Calculated properties

[PBE+D3(BJ)] trigonal Te: GH = 23.76 GPa, polycrystalline Young's modulus (Hill) = 58.51 GPa, C11 = 54.51 GPa, C12 = 12.13 GPa, C13 = 33.27 GPa, C33 = 86.68 GPa; vs lab value: shear modulus = 15.7 GPa (291 K), Young's modulus = 41.2 GPa (A8), C11 = 32.57 GPa (trigonal, single crystal, 298 K), C12 = 8.6 GPa (trigonal, single crystal), C13 = 25 GPa (single crystal, 295 K, sound velocity), C33 = 72.2 GPa (trigonal, adiabatic)
[DFT-PBE] CrMnO4 (Cmmm), +2.4% uniaxial strain along [001]: magnetic moment = 0.16 Bohr magnetons per atom; vs lab value: unstrained Mn0.5Cr0.5O2 (alloy, orthorhombically distorted rutile, CaCl2 type, Pnnm): saturation moment per atom = 0.107 μB